Sn₃Si₃CGe₅ in Cm, #8 | HSE06 | density of electronic states g(E) within roughly 0.4 eV on either side of the Fermi level: 0.018 states/eV per atom
GdPdCd in P6̄2m, #189 | HSE06 | density of electronic states g(E) within roughly 0.4 eV on either side of the Fermi level: 0.549 states/eV per atom | spin polarization near the Fermi level: 13.69 % | maximum atom-resolved spin moment: 7.223 Bohr magnetons
γ-MoC in P-6m2, Mg substituting for Mo, 1 in 18 | SCAN+rVV10 | density of electronic states g(E) within roughly 0.4 eV on either side of the Fermi level: 0.303 states/eV per atom
Co₂Ga₂Sn in P3̄m1, #164, V_Co× center, simulation box of 30 atoms | HSE06 | density of electronic states g(E) within roughly 0.4 eV on either side of the Fermi level: 0.429 states/eV per atom
BaScIrO₆ in P312, #149, Scᵢ× center, simulation box of 27 atoms | HSE06 | density of electronic states g(E) within roughly 0.4 eV on either side of the Fermi level: 0.001 states/eV per atom | total spin moment m_s of the cell: 9 Bohr magnetons | maximum atom-resolved spin moment: 1.454 Bohr magnetons
Hf₃Ti₅Si₈ in Pm, #6 | BEEF-vdW | density of electronic states g(E) within roughly 0.4 eV on either side of the Fermi level: 0.384 states/eV per atom
Ti2CrPt9 in P4/mmm, Mo substituting for Cr, 1 in 4 | r²SCAN | density of electronic states g(E) within roughly 0.4 eV on either side of the Fermi level: 0.620 states/eV per atom | spin polarization near the Fermi level: 35.61 % | maximum atom-resolved spin moment: 3.649 Bohr magnetons
PdAl₃ in Pnma, #62 | SOGGA11 | density of electronic states g(E) within roughly 0.4 eV on either side of the Fermi level: 0.261 states/eV per atom
YPd₆Sb in P4/mmm, #123 | LDA (VWN) | density of electronic states g(E) within roughly 0.4 eV on either side of the Fermi level: 0.454 states/eV per atom
Mg₃RhPt₂In₃ in P31m, #157 | PBEsol | density of electronic states g(E) within roughly 0.4 eV on either side of the Fermi level: 0.433 states/eV per atom
Hf₃Co₇Ni₂ in C2/m, #12, Ru_Ni center, 1 of 6 replaced | PBEsol | density of electronic states g(E) within roughly 0.4 eV on either side of the Fermi level: 1.297 states/eV per atom | spin polarization near the Fermi level: -0.29 %
TiNbCo₄Ag₂ in P4̄m2, #115, Ta_Nb center, 1 of 4 replaced | PBEsol | density of electronic states g(E) within roughly 0.4 eV on either side of the Fermi level: 0.731 states/eV per atom | spin polarization near the Fermi level: -31.06 % | total spin moment m_s of the cell: 2.751 Bohr magnetons | maximum atom-resolved spin moment: 0.348 Bohr magnetons
YAg9Bi2 in P-1, neutral Ag vacancy (site 3 of 3), 36-atom cell | vdW-DF2 | density of electronic states g(E) within roughly 0.4 eV on either side of the Fermi level: 0.421 states/eV per atom
ScBiRu₂O₆ in R3, #146 | rVV10 (remark: doubtful: the average over energy may be far from the value at the Fermi level itself, and can even change the other way) | density of electronic states g(E) within roughly 0.4 eV on either side of the Fermi level: 0.683 states/eV per atom
ScTa₅Nb₁₀C₈ in Pm, #6, close dopant pair | HISS | density of electronic states g(E) within roughly 0.4 eV on either side of the Fermi level: 0.260 states/eV per atom
CaC6 in P63/mmc, neutral Ca vacancy, 42-atom cell | SCAN+rVV10 | density of electronic states g(E) within roughly 0.4 eV on either side of the Fermi level: 0.198 states/eV per atom
Hf₅Se₄ in I4/m, #87, V_Hf× center (13-fold site), simulation box of 27 atoms | PBEsol | density of electronic states g(E) within roughly 0.4 eV on either side of the Fermi level: 0.569 states/eV per atom
Y₃Fe₄Si₄ in I4̄3m, #217, Y_Fe× center, simulation box of 33 atoms | r²SCAN | density of electronic states g(E) within roughly 0.4 eV on either side of the Fermi level: 0.609 states/eV per atom
Ag₄Zn₂Al in Cmmm, #65 | SCAN+rVV10 (remark: doubtful) | density of electronic states g(E) within roughly 0.4 eV on either side of the Fermi level: 0.265 states/eV per atom
CeC₃O₆H₃ in R3m, #160, Cᵢ× center, simulation box of 26 atoms | PBEsol | density of electronic states g(E) within roughly 0.4 eV on either side of the Fermi level: 0.681 states/eV per atom | maximum atom-resolved spin moment: 0.492 Bohr magnetons
Cu₂ZnAlSe₄ in I4̄2m, #121, Pb_Al center, 1 of 4 replaced | SCAN+rVV10 | density of electronic states g(E) within roughly 0.4 eV on either side of the Fermi level: 0.454 states/eV per atom
WMo5N3 in P3m1, neutral N vacancy (site 1 of 3), 36-atom cell | HSE06 | density of electronic states g(E) within roughly 0.4 eV on either side of the Fermi level: 0.458 states/eV per atom
yttrium hexaboride in Pm3̄m, #221, Ga_B center, 1 of 24 replaced | HSE06 | density of electronic states g(E) within roughly 0.4 eV on either side of the Fermi level: 0.111 states/eV per atom
HfSnS₂Te₂ in P3̄m1, #164 | r²SCAN (remark: doubtful) | density of electronic states g(E) within roughly 0.4 eV on either side of the Fermi level: 0.181 states/eV per atom
D03 triiron silicide | PBEsol | density of electronic states g(E) within roughly 0.4 eV on either side of the Fermi level: 0.924 states/eV per atom | spin polarization near the Fermi level: 19.46 % | maximum atom-resolved spin moment: 2.484 Bohr magnetons [measured: ordered moment = 2.23 μB (DO3, for Fe, D site, 8 nearest Fe neighbours, neutron diffraction)]
In₃Al₂N₃As₂ in Cm, #8, V_In× center (site 2 of 3), simulation box of 30 atoms | GAM | density of electronic states g(E) within roughly 0.4 eV on either side of the Fermi level: 0.296 states/eV per atom
Ca₃Cu in P4/mmm, #123, Sr_Ca center (12-fold site), 1 of 24 replaced | r²SCAN | density of electronic states g(E) within roughly 0.4 eV on either side of the Fermi level: 0.878 states/eV per atom
HfTiN₂ in P6₃/mmc, #194 | r2SCAN+SOC | density of electronic states g(E) within roughly 0.4 eV on either side of the Fermi level: 0.114 states/eV per atom
Hf₃NbCN₂ in I4mm, #107, W_Hf center (4-fold site), 1 of 15 replaced | TM | density of electronic states g(E) within roughly 0.4 eV on either side of the Fermi level: 0.403 states/eV per atom
Au₃GaAl₂ in P2₁/m, #11, V_Au× center (next to 3 Al, 3 Au and 3 Ga), simulation box of 24 atoms | rMS-RPBEl | density of electronic states g(E) within roughly 0.4 eV on either side of the Fermi level: 0.286 states/eV per atom
MgY2Sn9 in P4/mmm, Lu substituting for Y, 1 in 4 | AM05 | density of electronic states g(E) within roughly 0.4 eV on either side of the Fermi level: 0.481 states/eV per atom
Y₄AsSe₃ in Pm3̄m, #221, Te_Se center, 1 of 12 replaced | PBEsol | density of electronic states g(E) within roughly 0.4 eV on either side of the Fermi level: 0.431 states/eV per atom